Simulation summary

Calculations on a threefold-coordinated C adatom atop a second-layer C, bonded to three Si and carrying a dangling bond, near the SiO2/4H-SiC interface on the polar faces (0.5 Å into the amorphous SiO2 from interface 1, the Si face, (0001), of 4H-SiC against SiO2, total charge 0, reaction: among the atoms of C• + H2O, a step that breaks Si-C and O-H and forms C-H) with HSE06 (remark: one path at one site in one model; not checked against measurements) yield a final-state energy on the reaction path, measured from the unreacted neutral dangling bond and isolated H2O of -3.06 eV. With HSE06, we obtain for a Si dangling bond (backed by two Si and one Ge, a model of the Pb1 centre) near the interface of SiO2 on fully strained Si0.5Ge0.5(001) (a∥ = a_Si) (1.0 Å into the Si0.5Ge0.5 from interface 1, total charge 0, reaction: Si• + H2O → Si-OH + H) (remark: one path at one site in one model; the bonds that change differ from those named; the released atom ends up bonded, not free; an end point may not be fully relaxed; the products have a lower arrangement; the end differs between HSE06 and r2SCAN; not checked against measurements) a final-state energy on the reaction path, measured from the unreacted neutral dangling bond and isolated H2O of 0.45 eV.